Simulation summary

* Al2NiTi(110) [P4/mmm, no. 123], 6.0 Å film: DFT-r2SCAN (remark: doubtful: it includes the strain energy of another functional's geometry) specific surface energy 1.92 J/m²
* neptunium antimonide(001) [Fm-3m, no. 225], 12.2 Å film: PBEsol+D3(BJ)-ATM (remark: doubtful: it includes the strain energy of another functional's geometry) specific surface energy 1.26 J/m²
* AgMg7Si4 [P-1, no. 2], close pair: OFR2 mean density of states in a window of roughly ±0.4 eV centred on E_F 0.272 states/eV per atom
* lead diselenide [Pa-3, no. 205]: DFT-r2SCAN E_f -0.40 eV/atom
* ordered Mg0.6Zn0.4(100) [Immm, no. 71], 4.4 Å film: PET-OMat-S (machine-learned potential) specific surface energy 0.71 J/m²
* As4Ba2In2Sr(010) [C2/m, no. 12], 8.7 Å film: DFT-PBEsol specific surface energy 0.70 J/m²
* Al5MoRu6(001) [Immm, no. 71], 12.7 Å film: DFT-HSE06 electron work function 4.75 eV
* chalcopyrite copper aluminum disulfide [I-42d, no. 122], substitutional Te on the Al site, 1 in 8: DFT-r2SCAN (remark: doubtful) total magnetization of the cell 0.333 Bohr magnetons, highest spin magnetic moment among all atomic sites 0.077 Bohr magnetons